Computed values

Q: What does HSE06 hybrid DFT give for RbK₂Al₃F₁₂ (rubidium potassium aluminum fluoride) [#166]?
A: The theoretical band gap is 8.93 eV.

Q: What does HSE06 hybrid DFT give for K2Tl2SnBr6 [C2/m]?
A: The theoretical band gap is 3.15 eV.

Q: What does r2SCAN meta-GGA give for intermetallic Hf₃Ag₄ [#139]?
A: The worst-axis ρ0λ is 54.3 ×10⁻¹⁶ Ω m².

Task: estimate the HSE06 hybrid DFT result for LiPaNpO₆ (lithium protactinium neptunium oxide) [#163].
Answer: theoretical direct band gap 3.61 eV

Task: estimate the r2SCAN meta-GGA result for La2Ni8As [Amm2].
Answer: magnetic moment per atom 0.00 μ_B/atom

Q: What does HSE06 hybrid DFT give for Mn2AsPO7 [Cm]?
A: The largest absolute integrated magnetization in any Mn atomic sphere is 4.22 μ_B.

Q: What does r2SCAN meta-GGA give for SrPt₃O₄ (strontium platinum oxide) [#223]?
A: The spectral position of the reflectivity minimum is 490 nm and the reflectance at the dip minimum is 27 %.

Q: What does r2SCAN+SOC give for rock-salt chromium mononitride?
A: The MAE per unit volume is 0.31 MJ/m³ and the magnetocrystalline energy is 0.035 meV per magnetic atom.